rev-vdW-DF2 run on H-transfer step from adsorbed CH3C(CH2)OH to the Pt(111) surface, CH3C(CH2)OH* → CH3C(CH2)O* + H* (remark: not checked against measurements) finished: energy of reaction with all species adsorbed separately = 0.12 eV